Computed values

* RhSn$_2$ [I4/mcm]: r2SCAN meta-GGA net magnetic moment 0.00 μB/atom
* O$_6$Sc$_3$Ti [R$\bar{3}$], (10$\bar{1}$1)-oriented surface: r2SCAN+rVV10 (remark: may be polar) surface energy 1.70 J/m2
* BaMgO$_2$ [P3$_1$21], (01$\bar{1}$2)-oriented surface: the study of adsorption in HSE06+D4 (starting from r2SCAN's structures) adsorption energy of F by HSE06+D4 -1.173 eV
* LaO$_9$Sb$_3$ [Cmcm]: HSE06 hybrid DFT computed least direct gap 3.60 eV, density 6.29 g/cm³, energy above competing phases -62 meV/atom
* smithite AgAsS$_2$: r2SCAN+rVV10 formation energy -0.17 eV/atom
* TlAuTe3 [#11]: HSE06 with spin-orbit coupling excess of the least direct gap over the band gap by HSE06 with spin-orbit coupling 0.19 eV, narrowing of HSE06's band gap by spin-orbit coupling 0.04 eV
* O$_6$ReSb [R$\bar{3}$]: r2SCAN meta-GGA volume 12.2 Å³/atom
* LiCu7Ga8O16 [C2/m]: r2SCANh formation energy -1.61 eV/atom